Computed values

V_B (q = 0) in PbB2ZrO6 in R-3 (30-atom simulation cell) was studied in r2SCAN, where its calculated width of the largest electronic gap close to EF equals 3.260 eV and its calculated energy gap between occupied and unoccupied states equals 0.186 eV. Within r²SCANh, Pb6Se2SBr6 in C2/m is found to have a calculated bandgap of 2.23 eV. A (001) thin film of AgMg2Sr (~13 Å thick, outermost Mg replaced by Cd) was studied in r2SCAN (remark: doubtful), where its N(E) within ~0.2 eV of EF equals 0.510 states/eV per atom. Within DD-RSH-CAM, Zn3BeS4 in P-43m is found to have a calculated bandgap of 4.60 eV. Within HSE06, a (001) thin film of Zn3Hf2 (~8 Å thick, outermost Zn replaced by In) is found to have a N(E) within ~0.2 eV of EF of 0.382 states/eV per atom. The (10-10) surface of ThIrAl in P-62m (18.5 Å film) was studied in PBEsol, where its E_surf equals 1.72 J/m². Hf2MgS4 in C2/m was studied in PET-OMat-S (machine-learned potential), where its G_VRH equals 37.92 GPa, its polycrystalline Young's modulus (Hill) equals 96.44 GPa, its Poisson's ratio νH in the Hill approximation equals 0.272, its polycrystalline longitudinal elastic wave velocity vl equals 4.455 km s⁻¹, its speed of sound (shear waves, polycrystal) equals 2.494 km s⁻¹ and its Debye temperature from elastic constants equals 305.4 K. Bi2In6Ni in P-62m was studied in HSE06 (remark: doubtful: it includes the strain energy of another functional's geometry), where its formation enthalpy equals -0.01 eV per atom. Ga5As3Sb2 in I-4m2 was studied in HSE06, where its formation enthalpy equals -0.34 eV per atom. Within PBEsol, Ca5ZnO6 in C2/m is found to have a speed of sound (shear waves, polycrystal) of 4.157 km s⁻¹ and a Debye temperature from elastic constants of 587.5 K. The (100) surface of ScMn4P2 in P42/mnm (13.5 Å film) was studied in PBEsol (remark: doubtful), where its N(E) within ~0.2 eV of EF equals 0.860 states/eV per atom. Y4MgTe5(100) in I4/m (thickness t = 9.6 Å) was studied in r²SCAN+SOC, where its N(E) within ~0.2 eV of EF equals 0.505 states/eV per atom. Sn2Ge3SeTe4 in R3m was studied in r2SCAN, where its cell volume per atom equals 29.0 Å^3/atom. Within r2SCAN, Zn4RhZr5(110) in P4/mmm (thickness t = 4.7 Å) is found to have an average nearest-neighbor distance of 2.781 Å, a vertical distance between the film's topmost and bottommost nuclei of 2.583 Å and a smallest interatomic separation of 2.609 Å. Within HISS, Cr2MnAg2S6(010) in C2/m (thickness t = 5.1 Å) is found to have a largest single-site spin moment (m_max) of 3.753 μ_B. Within r2SCAN, the (0001) surface of TaGe2 in P6222 (6.7 Å film) is found to have an average nearest-neighbor distance of 2.626 Å, a vertical distance between the film's topmost and bottommost nuclei of 4.854 Å and a smallest interatomic separation of 2.563 Å. Within WC, Ag4Au4Ga2Sb in C2/m (remark: doubtful: the k-mesh, or the interpolation on it, may be too coarse) is found to have a N(E) within ~0.4 eV of EF of 0.296 states/eV per atom. Ga5InSe5S in Cm was studied in r²SCAN+D3(BJ)-ATM, where its conduction-band effective mass equals 0.15 m_e. Li substituting for Zn (6-fold site) in TaZn2 in P63/mmc (1 in 24) was studied in r²SCAN+SOC, where its N(E) within ~0.4 eV of EF equals 0.614 states/eV per atom. Bi2PoSe2 in R3m was studied in LDA (VWN), where its conduction-band effective mass equals 0.25 m_e. Within BEEF-vdW, hcp silver(10-11) (thickness t = 6.6 Å) is found to have a N(E) within ~0.2 eV of EF of 0.298 states/eV per atom. A sheet of Hf2S3Se in Pm (2 layers) was studied in optB88-vdW (remark: doubtful), where its electron affinity (EA) equals 5.27 eV. Within r2SCAN, Pb_Sr in BiAuSr2O6 in C2/m (substituted fraction x = 1/10) is found to have a cell length a of 11.38 Å, a b of 5.587 Å, a lattice parameter c of 5.140 Å, an average bond length at the dopant site (5 nearest neighbors) of 2.537 Å and a ΔV/V (per-atom volumes) of 0.141 %. Within r2SCAN, O_i (q = 0) in IrFr3F6 in Fm-3m (30-atom simulation cell) is found to have a largest atomic shift in the host crystal of 0.776 Å. Within r2SCAN, a neutral Ir interstitial in BaScIrO6 in P312 (27-atom cell) is found to have a largest atomic shift in the host crystal of 0.272 Å. AlMoN2(11-20) in P3m1 (thickness t = 9.0 Å) was studied in r²SCAN+SOC (remark: doubtful: it includes the strain energy of another functional's geometry), where its E_surf equals 1.18 J/m². GaHf2C(11-20) in P6_3/mmc (thickness t = 8.1 Å) was studied in r²SCAN+SOC, where its N(E) within ~0.2 eV of EF equals 0.643 states/eV per atom. Al5Ag4(100) in P-1 (thickness t = 4.0 Å) was studied in HSE12, where its N(E) within ~0.2 eV of EF equals 0.354 states/eV per atom. P_O (site 1 of 5) in Ti4Sr4O11 in Pmm2 (substituted fraction x = 1/22) was studied in SCAN+rVV10, where its N(E) within ~0.4 eV of EF equals 0.275 states/eV per atom, its spin polarisation near the Fermi level equals 51.80 %, its total spin moment ms of the cell equals 2.98 μ_B and its largest single-site spin moment (m_max) equals 0.633 μ_B. Within mBEEF, Pt_Cd in zinc-blende cadmium selenide in F-43m (substituted fraction x = 1/16) is found to have a calculated width of the largest electronic gap close to EF of 0.653 eV and a calculated energy gap between occupied and unoccupied states of 0.000 eV. In the lab, undoped CdSe (sphalerite, F-43m) shows a band gap of 1.7 eV (300 K, direct). Within LDA, Ga_In (site 1 of 6) in In3P2Sb in Cm (substituted fraction x = 1/18) (remark: doubtful: it includes the strain energy of another functional's geometry) is found to have a substitutional energy of -0.01 eV. Within PBEsol, P substituting for N (next to 1 Ti and 5 Zr) in Zr3TiN4 in P-1 (1 in 16) is found to have a N(E) within ~0.4 eV of EF of 0.382 states/eV per atom.